DFT results

r2SCAN run on AgHF3 (Pnma) finished: net moment = 0.00 μB per atom
r²SCAN+U run on Cs3CoF6 (I4/m) finished: net moment = 0.00 μB per atom
r2SCAN run on KCrIrAs2 (I-4m2) finished: net moment = 0.00 μB per atom
r2SCAN run on Li4Cu3S4 (P3m1) finished: net moment = 0.00 μB per atom
PBE run on LaGe2 (lanthanum digermanide) (P-3m1) finished: net moment = 0.00 μB per atom
r2SCAN run on Cs2AgScF6 (P4/mmm) finished: net moment = 0.00 μB per atom
r2SCAN run on ScCoAl (Pnma) finished: net moment = 0.00 μB per atom
r2SCAN run on HfIrBe (P-62m) finished: net moment = 0.00 μB per atom